PBEsol on HSE06 geometries gives substitutional zinc on the silicon site in zinc blende silicon carbide (3C polytype, charge 0, spin 1, about C3v symmetry, nucleus: C with 3 Si at 1.84 Å and 1 Zn at 1.96 Å, 3.36 Å from the atom with the most spin) an isotropic ¹³C hyperfine coupling constant of -1.28 MHz, a b(¹³C) (where A∥ = a + 2b) of -1.27 MHz and an atomic spin population (Voronoi partitioning) of 0.045 electrons.

DD-PBE0 on HSE06 geometries predicts that the arsenic-beryllium pair (As_C–Be_C) in diamond (carbon) (charge 0, spin 1/2, about C3v symmetry, nucleus: C with 4 C at 1.52 to 1.55 Å, 2.71 Å from the atom with the most spin, mean of 3 alike) has an isotropic ¹³C hyperfine coupling constant of 7.80 MHz, a b(¹³C) (where A∥ = a + 2b) of 2.05 MHz and an atomic spin population (Voronoi partitioning) of 0.014 electrons.